{"formula": "ZnTe", "sg": "F-43m", "case": "B on Te's site", "xc": "DD-RSH-CAM", "B–Zn nearest-neighbour bond length for charge +1 [Å]": 2.24, "magnitude of the B displacement from its lattice site for defect charge +1 [Å]": 0.77, "B–Zn nearest-neighbour bond length for charge 0 [Å]": 2.10, "magnitude of the B displacement from its lattice site for defect charge 0 [Å]": 0.55}